Simulation summary

| crystal | space group | case | method | result |
|---|---|---|---|---|
| IrPtZn4Ge2 | P-6m2, no. 187 | - | r²SCAN | absorption cross section per unit volume of a small sphere in water from 400 to 700 nm 12 μm²/μm³; absorption cross section per unit volume of a small sphere in water from 700 to 1350 nm 4.2 μm²/μm³ |
| Sr3Ag2Zn9 | Immm, no. 71 | - | r²SCAN | mean Bader charge on strontium atoms 1.32 e; mean Bader charge on silver atoms -0.52 e; mean Bader charge on zinc atoms -0.33 e |
| Ba2AlSn2 | Ibam | - | r²SCAN | Re(ε) at 633 nm 7.3; ε2 at 633 nm 13 |
| Y4SiSbTe2 | P2/m, no. 10 | 121Sb Mössbauer parameters | r2SCAN+rVV10 | Sb isomer shift relative to InSb 1.62 mm/s; signed quadrupole coupling constant (QCC) of Sb -0.61 mm/s; principal EFG component Vzz at the Sb site 1.39 ×10²¹ V/m²; Sb-site field-gradient asymmetry parameter 0.14 |
| La2AlN3 | C2/c, no. 15 | - | r2SCAN shifted to the HSE06 gap | index of refraction at 3° to the a-axis for a wavelength of 589 nm 2.70; refractive index at 589 nm for light polarized nearly perpendicular to the ab plane 2.80; b-axis refractive index at 589 nm 2.84 |
| Ca2MnGa3 | P63/mmc, no. 194 | - | r²SCAN | Mn–Ga nearest-neighbor distance 2.70 Å; Ca–Ga nearest-neighbor distance 3.14 Å |
| Sr6Zn5In | Cmmm, no. 65 | - | r²SCAN | number of electrons in occupied 3d states per Zn atom 10; zinc 3d band centre (filled states only, Fermi level at zero) -7.19 eV; number of electrons in occupied 5s states per In atom 1.7; indium 5s band centre (filled states only, Fermi level at zero) -5.08 eV; number of electrons in occupied 5p states per In atom 3.4; indium 5p band centre (filled states only, Fermi level at zero) -1.01 eV |
| Y8Ir | P-62m, no. 189 | - | r²SCAN | total magnetic moment per atom 0.22 μB per atom |
| Sc2PaMoO8 | Cmmm, no. 65 | - | HSE | theoretical direct band gap 2.11 eV |
| Mg3BiN | C2/m, no. 12 | - | r²SCAN | interband part of Im ε(ω) at a photon energy of 3 eV 9.1; interband part of Im ε(ω) at a photon energy of 5 eV 6.5 |
| Ba3LaIr2O9 | P63/mmc, no. 194 | - | r²SCAN | Fermi-level density of states g(EF) in the presence of SOC 0.35 per eV per atom |
| delafossite AgRhO2 | R-3m | - | r²SCAN | me* in the ab plane 0.51 mₑ; effective electron mass in the c direction 0.44 mₑ |
| Sr2HgNpO6 | C2/m, no. 12 | - | r²SCAN | absolute value of the spin moment μS at the Np site (SOC included) 0.93 μB |
| Mg4In3Ga3 | I-43d, no. 220 | - | r²SCAN | free-carrier plasma frequency 4.07 eV; √⟨v_F²⟩ 6.56 ×10⁵ m/s; resistivity–mean free path product (ρλ) 20.4 ×10⁻¹⁶ Ω m² |
| La2(CN2)NBr | Cmmm, no. 65 | - | r²SCAN | formation energy -1.52 eV per atom |
| Y3CmS6 | P21/m, no. 11 | - | r²SCAN | atomic volume 23.6 Å3/atom |